| Compound | Symmetry | Case | measured | Method | Remark | Result |
|---|---|---|---|---|---|---|
| Cs3RbAs4H4 | P1 | - | - | HSE06 | - | computed band gap 1.14 eV |
| CaPd2Pt2Ag | Imm2 | - | - | SevenNet-0 (machine-learned potential) | - | bulk modulus 131 GPa |
| ScTlSe2 | P63/mmc | - | - | PET-OMAD-S (machine-learned potential) | - | bulk modulus 47 GPa |
| AgCu | P63/mmc | - | - | r2SCAN | without LO-TO splitting | highest zone-center phonon frequency 272 cm-1 |
| scandium(III) telluride | P21/m | - | - | SCAN | - | hole mass (harmonic mean over directions) 0.240 m_e |
| Si5C | P3m1 | biaxial ε_∥ = +0.8%, (0001) plane | - | Tersoff (force field) | without LO-TO splitting | highest zone-center phonon frequency 833 cm-1 |
| AgBiOTe | Cmme | under 1.5 GPa pressure | - | r2SCAN | - | lattice constant a 5.770 Å; lattice constant b 5.735 Å; lattice constant c 10.44 Å; density 8.855 g/cm³; mean distance to the nearest neighbour 2.526 Å; mean distance from the Ag site to its 6 nearest neighbours 2.814 Å |
| copper(I) dicyanamide | Cmcm | - | - | vdW-DF3-opt1 | doubtful: it relaxed to a cell whose proportions differ from the given one's by over 8% | volume 12.7 Å³/atom |
| LuWF6 | Fm-3m | - | - | vdW-DF-cx | - | density of states within about 0.2 eV of the Fermi level 1.657 states/eV per atom |
| Ag3Al5 | P-6m2 | - | - | EAM (force field) | - | bulk modulus 101 GPa |
| Ru6GeSi2 | P-62m | keeping the Pd6GeSi2 lattice | - | PBEsol | - | net magnetic moment 0.16 μB/atom |
| Cu2SiS3 | Imm2 | biaxial ε_∥ = -2.25%, (010) plane | - | MS0 | - | energy relative to the unstrained cell 10.81 meV/atom; mean in-plane stress, positive in tension -4.005 GPa |
| MgZrAg | P63/mmc | - | - | r2SCAN | - | resistivity from phonons at 300 K (in the basal plane) 108.4 μΩ cm; resistivity from phonons at 300 K (along c) 18.00 μΩ cm; electron-phonon coupling constant λ 0.509; electrons' mean free path at 300 K 4.152 nm |
| Ta2NbWGe2Si6 | I4mm | - | - | HSE06 | - | density of states within about 0.4 eV of the Fermi level 0.222 states/eV per atom |
| Na2ZrAs2 | P-3m1 | - | - | PET-OMat-S (machine-learned potential) | - | elastic constant C44 30.09 GPa; Poisson's ratio (Hill average) 0.214; longitudinal speed of sound in a polycrystal 3.854 km/s; transverse speed of sound in a polycrystal 2.324 km/s; elastic Debye temperature 266.6 K |
| SnPtS4 | P-3m1 | under 1 GPa pressure | - | r2SCAN+D3(BJ) | - | volume 20.2 Å³/atom |
| hexagonal boron nitride | - | +1.2% axial strain in the [1-100] direction | unstrained BN (3-coordinated, P63/mmc): refractive index 1.952 (at 589 nm, mean over crystal directions); unstrained BN (hBN, P63/mmc): exciton binding energy 149 meV (single crystal, optical absorption and cathodoluminescence) | G0W0+BSE | - | binding energy of the lowest direct exciton 0.793 eV; energy of the lowest bright exciton 6.071 eV; refractive index at 589 nm with excitons 2.074 |
| Ge5SSeTe3 | Cm | - | - | PET-OMAD-S (machine-learned potential) | without LO-TO splitting | highest zone-center phonon frequency 231 cm-1 |
| FrLuO2 | P63/mmc | - | - | HSE06 | without LO-TO splitting | highest zone-center phonon frequency 475 cm-1 |
| MgLaY | I4mm | shear strain of +3.38% between the [110] and [001] directions | - | HSE06 | - | computed band gap 0.00 eV |
| HfSn2O6 | P-31m | +2.4% axial strain in the [0001] direction | - | N12 | - | static dielectric constant 17.5 |
| ScKTe2 | P-421m | - | - | evGW@r2SCAN | - | computed band gap 2.51 eV |
| TiSn | Pnma | - | - | HSE06 | - | computed band gap 0.00 eV |
| VNbSiGe | Pmm2 | on the lattice of TiNbSiGe | - | HSE03 | - | computed band gap 0.00 eV |